DFT results

Compound; System; Functional; Remark; Result
gas-phase silyl group transfer between InCl₃ and Si₂Cl₆ producing In(SiCl₃)Cl₂ and SiCl₄; -; PW6B95-D3(BJ)//ωB97X-D3(BJ); not checked against measurements; heat of reaction ΔH at 298 K -22.5 kJ/mol
a-InZnO (In:Zn = 5:1); "O atom (bonded to 4 In; 3.85 Å from the defect) at interstitial H (charge -1; as a hydroxyl; nearest metals Zn at 2.2 Å, In at 2.4 Å, In at 2.5 Å, In at 2.7 Å and In at 3.1 Å)"; r2SCAN meta-GGA; "not checked against measurements; a learned potential made the glass; the structure isn't a minimum in HSE06; it may ionize in a larger cell; metals trap two of the electrons, and in HSE06 such forms are almost never as stable as charge +1; includes a lasting rearrangement of the glass; without the cell's charged background, about 0.2 eV higher per unit of positive charge; with the core hole its sign may differ"; "initial-state O 1s binding energy relative to the average for oxygen in the defect-free film -0.57 eV; O 1s binding energy shift without final-state effects, relative to the same atom in the absence of the defect -0.48 eV"